| crystal | symmetry | theory | result |
|---|---|---|---|
| CuScOSe | P4/nmm | r²SCAN | net magnetic moment 0.0 μB/atom |
| GaSiSb | P41212 | r2SCANh | volume 26 Å³/atom |
| VO2F | C2/m, no. 12 | r2SCAN+U+rVV10 | volume 12 Å³/atom |
| (01-15)-oriented RbSn2P2 surface | R-3m, no. 166 | r²SCAN | work function 3.8 eV |